First-principles data

[r²SCAN + Kubo-Greenwood on PBEsol geometries] amorphous W48Si12N40, melt-quenched, atoms at rest (remark: this method missed its lab check on glasses; a learned potential made the glass): residual (temperature-independent) part of the resistivity = 262 micro-ohm cm